Computed values

According to VASP (mBJ), 0.7 µm of GaP, doped to 5e15 cm⁻³ (remark: an upper limit) has a log10 of the tunnelling current at breakdown of -20 A/cm².

According to VASP (mBJ), a 1.5-µm-thick Al<sub>3</sub>InAsP<sub>3</sub> layer doped at 1 × 10¹⁵ cm⁻³ (remark: an upper limit) has a log10 of the tunnelling current at breakdown of -20 A/cm².

According to VASP (PBE), 20 µm of 4H-BP, doped to 7e15 cm⁻³ (remark: an upper limit) has a log10 of the tunnelling current at breakdown of -20 A/cm².

At the VASP (mBJ) level, a 1.4-micron Al<sub>3</sub>InAs<sub>4</sub> layer with 3E16/cm³ doping (remark: an upper limit) shows a log10 of the tunnelling current at breakdown of -20 A/cm².

At the Quantum ESPRESSO (PBE) level, a cubic (3C) SiC layer with a thickness of 10 µm and a doping density of 2 × 10¹⁵ cm⁻³ (remark: an upper limit) shows a log10 of the tunnelling current at breakdown of -20 A/cm².

At the band-to-band tunnelling in the simulated diode, from HSE06-matched PBE bands level, a 0.7-µm-thick Ga<sub>2</sub>AsP layer doped at 5 × 10¹⁵ cm⁻³ (remark: an upper limit) shows a log10 of the tunnelling current at breakdown of -20 A/cm².

At the VASP (PBE) level, a 16-µm-thick diamond-cubic carbon drift layer doped at 4×10¹⁵ cm⁻³ (remark: an upper limit) shows a log10 of the tunnelling current at breakdown of -20 A/cm².

According to band-to-band tunnelling in the simulated diode, from HSE06-matched PBE bands, a 0.95-µm-thick GaAs layer doped at 1 × 10¹⁵ cm⁻³ has a log10 of the tunnelling current at breakdown of -13.2 A/cm².

According to VASP (mBJ), a 0.7-µm-thick AlGaAs<sub>2</sub> layer doped at 5 × 10¹⁵ cm⁻³ (remark: an upper limit) has a log10 of the tunnelling current at breakdown of -20 A/cm².

According to Quantum ESPRESSO (PBE), a cubic (3C) BN layer with a thickness of 3.3 µm and a doping density of 7 × 10¹⁵ cm⁻³ (remark: an upper limit) has a log10 of the tunnelling current at breakdown of -20 A/cm².

According to VASP (PBE), a cubic (3C) BAs layer with a thickness of 20 µm and a doping density of 2 × 10¹⁵ cm⁻³ (remark: an upper limit) has a log10 of the tunnelling current at breakdown of -20 A/cm².

At the VASP (mBJ) level, a 1-µm-thick AlAs layer doped at 1 × 10¹⁵ cm⁻³ (remark: an upper limit) shows a log10 of the tunnelling current at breakdown of -20 A/cm².

At the VASP (PBE) level, a cubic (3C) BN layer with a thickness of 21 µm and a doping density of 2 × 10¹⁵ cm⁻³ (remark: an upper limit) shows a log10 of the tunnelling current at breakdown of -20 A/cm².

At the band-to-band tunnelling in the simulated diode, from HSE06-matched PBE bands level, a 0.6-µm-thick Al<sub>3</sub>InP<sub>4</sub> layer doped at 1 × 10¹⁵ cm⁻³ (remark: an upper limit) shows a log10 of the tunnelling current at breakdown of -20 A/cm².

At the band-to-band tunnelling in the simulated diode, from HSE06-matched PBE bands level, a 1.4-micron InP layer with 2E16/cm³ doping shows a log10 of the tunnelling current at breakdown of -10.5 A/cm².

According to VASP (mBJ), a 1-µm-thick Al<sub>3</sub>GaAs<sub>4</sub> layer doped at 1 × 10¹⁵ cm⁻³ (remark: an upper limit) has a log10 of the tunnelling current at breakdown of -20 A/cm².

At the VASP (mBJ) level, 0.95 µm of Ga4As3P, doped to 1e15 cm⁻³ (remark: an upper limit) shows a log10 of the tunnelling current at breakdown of -20 A/cm².

According to VASP (PBE), a 0.65-µm-thick AlP layer doped at 1 × 10¹⁵ cm⁻³ (remark: an upper limit) has a log10 of the tunnelling current at breakdown of -20 A/cm².

According to VASP (mBJ), a 1.4-micron Al<sub>4</sub>AsSb<sub>3</sub> layer with 2.2E16/cm³ doping (remark: an upper limit) has a log10 of the tunnelling current at breakdown of -20 A/cm².

At the Band-to-band tunnelling model with HSE06 gap and PBE momentum matrix elements level, 2e15 cm⁻³ doped 4H-GaN of thickness 40 µm shows a log10 of the tunnelling current at breakdown of -17.9 A/cm².

According to VASP (mBJ), a 1.4-micron Al<sub>4</sub>As<sub>3</sub>Sb layer with 3E16/cm³ doping (remark: an upper limit) has a log10 of the tunnelling current at breakdown of -20 A/cm².

At the VASP (mBJ) level, a 1.4-micron Al<sub>2</sub>GaInP<sub>4</sub> layer with 3E16/cm³ doping (remark: an upper limit) shows a log10 of the tunnelling current at breakdown of -20 A/cm².

According to VASP (mBJ), a 1.7-µm-thick Ga<sub>4</sub>AsP<sub>3</sub> layer doped at 1 × 10¹⁵ cm⁻³ (remark: an upper limit) has a log10 of the tunnelling current at breakdown of -20 A/cm².

At the band-to-band tunnelling in the simulated diode, from HSE06-matched PBE bands level, 0.5 µm of AlGa2InAs4, doped to 1e15 cm⁻³ shows a log10 of the tunnelling current at breakdown of -8.67 A/cm².

According to Band-to-band tunnelling model with HSE06 gap and PBE momentum matrix elements, 8 µm of 2H-Al2GaInN4, doped to 2e15 cm⁻³ has a log10 of the tunnelling current at breakdown of -6.69 A/cm².